## TaWN2 (Pmm2, No. 25), oxygen on the nitrogen site (ON) (next to 6 Ta), 1 in 12
DFT-PBE results
electronic density of states near the Fermi level (within about 0.4 eV): 0.438 states/eV per atom

## ordered Zr0.5Ti0.5Cu (Cm, No. 8), lithium on the copper site (LiCu) (site 1 of 3), 1 in 12
DFT-r2SCAN results
electronic density of states near the Fermi level (within about 0.4 eV): 0.967 states/eV per atom

## ZrTiGe2Si2 (P2), Hf substituting for Ti (10-fold site), 25% Hf
DFT-r2SCAN results
electronic density of states near the Fermi level (within about 0.4 eV): 0.320 states/eV per atom

## vulcanite CuTe (Pmmn), Bi substituting for Te, 25% Bi
PBE+D3(BJ) results
electronic density of states near the Fermi level (within about 0.4 eV): 0.375 states/eV per atom

## ordered Sn0.4Si0.1Ge0.5 (R3m, No. 160)
DFT-r2SCAN results
electronic density of states near the Fermi level (within about 0.4 eV): 0.101 states/eV per atom

## lautite (CuAsS), tellurium on the sulfur site (TeS), 1 in 8
r2SCAN+SOC results
electronic density of states near the Fermi level (within about 0.4 eV): 0.092 states/eV per atom

## Au4Ga2Sn4BiSb (P-42m, No. 111)
DFT-PBE results
remark: doubtful
electronic density of states near the Fermi level (within about 0.4 eV): 0.489 states/eV per atom

## CoNiSi4 (P4/mmm, No. 123), neutral vacant cobalt site (VCo), under -2% of biaxial strain in the (001) plane, 24-atom cell
RPBE results
electronic density of states near the Fermi level (within about 0.4 eV): 0.227 states/eV per atom

## MgLa6Al (P4/mmm, No. 123), neutral vacant lanthanum site (VLa) (next to 2 Al, 8 La and 2 Mg), 32-atom cell
vdW-DF-C09 results
electronic density of states near the Fermi level (within about 0.4 eV): 1.266 states/eV per atom

## YCoGa5 (P4/mmm, No. 123)
revTPSS results
electronic density of states near the Fermi level (within about 0.4 eV): 0.344 states/eV per atom

## CuCdHfSnO6 (R3, No. 146)
r2SCAN+rVV10 results
electronic density of states near the Fermi level (within about 0.4 eV): 0.245 states/eV per atom
spin polarisation of the electronic states near the Fermi level: -99.90 %
maximum site-projected spin moment: 0.671 μB

## TiVCN (R3m, No. 160)
r2SCAN+rVV10 results
electronic density of states near the Fermi level (within about 0.4 eV): 0.427 states/eV per atom

## Hf2Zr3Al (R32, No. 155), scandium on the hafnium site (ScHf), 1 in 8
DFT-PBEsol results
electronic density of states near the Fermi level (within about 0.4 eV): 0.958 states/eV per atom

## ordered Ge0.125Si0.875 (R3, No. 146)
DFT-PBEsol results
electronic density of states near the Fermi level (within about 0.4 eV): 0.147 states/eV per atom

## 1T-PtSe2 (P-3m1, No. 164), neutral vacant platinum site (VPt), 27-atom cell
DFT-PBEsol results
electronic density of states near the Fermi level (within about 0.4 eV): 0.295 states/eV per atom

## HfMoSe3Te (P3m1, No. 156), neutral vacant molybdenum site (VMo), 24-atom cell
DFT-PBE results
remark: doubtful
electronic density of states near the Fermi level (within about 0.4 eV): 0.747 states/eV per atom